ZnVO3 [Cmcm, no. 63] / DFT (PBEsol) / transverse speed of sound in a polycrystal: 2.671 km/s / elastic Debye temperature: 374.5 K
Sc4Ta2B3C [P1, no. 1] / DFT (r2SCAN) / transverse speed of sound in a polycrystal: 3.383 km/s / elastic Debye temperature: 444.5 K
BaSrAg2Sb2Se6 [Pm, no. 6] / DFT (PBEsol) / transverse speed of sound in a polycrystal: 1.837 km/s / elastic Debye temperature: 204.7 K
ZrTiNb2Mn8 [P3m1] / MACE-MPA-0 (machine-learned potential) / transverse speed of sound in a polycrystal: 2.475 km/s / elastic Debye temperature: 350.1 K